DFT results

With r²SCAN, we obtain for bismuth at the antimony position (Bi_Sb) (next to 1 Au, 2 Pd and 1 Sb) in Pd3AuSb8 (R-3, #148) (1 of 16 replaced) an energy of substitution of 0.3 eV.
Calculations on Mn substituting for Fe in Zr5FeSb3 (P63/mcm) (1 in 4) with HSE06 (remark: doubtful) yield an energy of substitution of 0.6 eV.